First-principles data

DFT (PBEsol) predicts that GeSi5N8 [Pm] has a hole mass (harmonic mean over directions) of 1.074 m_e.
PBE+D3(BJ) gives trigonal Al4TeSe2S [No. 156] a hole mass (harmonic mean over directions) of 0.312 m_e.
PBE+D3(BJ) gives orthorhombic CdSSe4 [No. 31] (+0.8% [100] uniaxial strain) a hole mass (harmonic mean over directions) of 0.397 m_e, an energy relative to the unstrained cell of 0.257 meV/atom and a uniaxial stress, positive in tension of 0.375 GPa.
DFT-LDA gives monoclinic Sb2Ga2PAs3 [No. 6] a hole mass (harmonic mean over directions) of 0.371 m_e.
MS2 predicts that Ge3Si3N8 [P-6] (remark: doubtful) has a hole mass (harmonic mean over directions) of 5.093 m_e.
DFT (PBE) predicts that 4H-SnS2 [No. 186] (remark: doubtful) has a hole mass (harmonic mean over directions) of 0.563 m_e.
DFT (PBE) predicts that tetragonal ZnSnO2 [No. 99] (remark: doubtful) has a hole mass (harmonic mean over directions) of 0.984 m_e.
DFT (PBEsol) gives monoclinic Al3GaO6 [No. 8] (-1.5% isotropic strain within the (010) plane) (remark: doubtful) a hole mass (harmonic mean over directions) of 3.913 m_e.